DFT results

Al₃InN₄ (space group P3m1), substitutional Cd on the In site, 1/4 substitution
functional: GGA-PBE
unit-cell parameter a: 3.212 angstrom
lattice parameter c: 10.64 angstrom
⟨d⟩ from the doped site to its 4 NNs: 2.183 angstrom
change in cell volume per atom: -0.189 %

manganese phosphide, (001) slab, roughly 9 angstroms thick
functional: GGA-PBEsol
remark: doubtful
unit-cell parameter a: 2.900 angstrom
unit-cell parameter b: 5.248 angstrom
nearest-neighbor distance averaged over all atoms: 2.229 angstrom
vertical distance between the top and bottom atoms: 7.922 angstrom